First-principles data

With PET-MAD-S 1.6 (machine-learned potential), we obtain for orthorhombic Cu2S2SeSn in Imm2 a B0 of 67 GPa.
Calculations on monoclinic ordered TlI0.25Cl0.75 in Cm with rVV10 yield a B0 of 20 GPa.
Calculations on tetragonal HLiRb2Te in P4/mmm with DFT (PBEsol) yield a B0 of 18 GPa.
With HSE06 hybrid DFT, we obtain for orthorhombic CoPtW in Imm2 a B0 of 310 GPa.
With PET-OMAD-S (machine-learned potential), we obtain for trigonal InMg2Y3 in P-3m1 a B0 of 46 GPa.
With DFT (PBEsol), we obtain for monoclinic CsLi2NaS4Sn2 in Cm a B0 of 11 GPa.
Calculations on orthorhombic InO3Sc in Pnma with SevenNet-0+D3(BJ) (machine-learned potential) yield a B0 of 148 GPa.
With PET-MAD-S 1.6 (machine-learned potential), we obtain for monoclinic As2BaBeSr in Cm a B0 of 40 GPa.